compound & system & method & remark & total IR absorption intensity of these bonds' stretches in the step's product state (E-field along the surface normal) [km/mol] \\
\hline
α-cristobalite SiO2(101) with 4.9 single silanols per nm² & those unreacted O-H bonds that were held in place (4 per cell) around the step Si-O-H* + HfCl4 → Si-O-HfCl3* + HCl (earlier: SiCl4 binds at O-H and loses Cl as HCl, then H2O replaces the grafted group's Cl with OH, releasing HCl (three times)), 1.6 nm² cell & finite-field PBEsol & not checked against measurements; the product may have lower forms; each bond is taken as a local mode & 30 \\